We ran HSE06 on r2SCAN geometries on a Zn atom (neighbours O at 1.89, 1.90, 1.95 and 2.27 Å; nearest metal Zn at 2.97 Å; 2.9 Å from the defect) at interstitial H (charge +1; as a hydroxyl; nearest metals Ga at 2.4 Å, Zn at 2.5 Å, Zn at 2.6 Å, In at 2.9 Å and Zn at 2.9 Å) in a-InGaZnO4 (cooling rate 270 K/ps) (remark: such values missed their lab check; a learned potential made the glass; includes a lasting rearrangement of the glass) and found that its ⁶⁷Zn NMR quadrupolar coupling parameter C_Q is 40.7 MHz and its η (EFG) is 0.42.